Formula	Functional	Interfacial distance [angstrom]
Pt (111) on top of B-terminated TiB₂ (0001)	r2SCAN+rVV10	2.05
Al (111) on top of Li₂O (111)	r2SCAN+rVV10	2.86
Nb (110) on top of Si₂N₂O (110)	r2SCAN+rVV10	1.78
RuAl(110) on Ti2N(111) (anti-rutile structure)	r2SCAN+rVV10	2.17
Ni(111) on BeAl2O4(101) (olivine structure)	r2SCAN+rVV10	1.44
Pb (111) on top of YVO₄ (110)	r2SCAN+rVV10	2.68
Ru (0001) on top of MgSiN₂ (100)	r2SCAN+rVV10	1.93
Pb (001) on top of MgTiO₃ (0001)	r2SCAN+rVV10	2.53
Cu (111) on top of CaF₂ (111)	r2SCAN+rVV10	2.44
Re (0001) on top of La₂SiO₅ (−101)	r2SCAN+rVV10	1.72
Ta (110) on top of LaAlO₃ (10−14)	r2SCAN+rVV10	1.44
Li (110) on top of MgO (001)	r2SCAN+rVV10	1.99
W(110) on ZnGa2O4(001) (spinel structure)	r2SCAN+rVV10	1.89
TiAl (101) on top of CoO-terminated PtCoO₂ (01−11)	r2SCAN+rVV10	1.14
CuAu (101) on top of LaScO₃ (010)	r2SCAN+rVV10	2.00
Tl (0001) on top of 4H-type SiC (10−10)	r2SCAN+rVV10	1.98
W (110) on top of Ta₂O₅ (111)	r2SCAN+rVV10	1.43
Pd (111) on top of ε-TaN-type TaN (10−11)	r2SCAN+rVV10	1.69
Pd (111) on top of corundum-type Al₂O₃ (0001)	r2SCAN+rVV10	2.17
Rh (001) on top of Sr-terminated SrHfO₃ (010)	r2SCAN+rVV10	2.26
Ca (001) on top of LaScO₃ (100)	r2SCAN+rVV10	1.64
Fe (110) on top of AlPO₄ (10−12)	r2SCAN+rVV10	1.84
Pt(001) on Y2SiO5(001) (X2 oxyorthosilicate structure)	r2SCAN+rVV10	2.11
Au (001) on top of CaTiO₃ (100)	r2SCAN+rVV10	2.11
Sn(100) on Nb2O5(110) (B-type pentoxide structure)	r2SCAN+rVV10	2.35
CuPd (110) on top of rutile-type GeO₂ (110)	r2SCAN+rVV10	1.81
CuPd (110) on top of SnO₂ (101)	r2SCAN+rVV10	1.56
CuZn (110) on top of BaO-terminated BaTiO₃ (001)	r2SCAN+rVV10	2.88
Ni (001) on top of Pt₂Si (101)	r2SCAN+rVV10	1.91
K(110) on SrF2(111) (fluorite structure)	r2SCAN+rVV10	2.68
Ni(001) on MgSiN2(010) (β-NaFeO2 structure)	r2SCAN+rVV10	1.66
Ag (001) on top of rock salt-type TaN (001)	r2SCAN+rVV10	2.44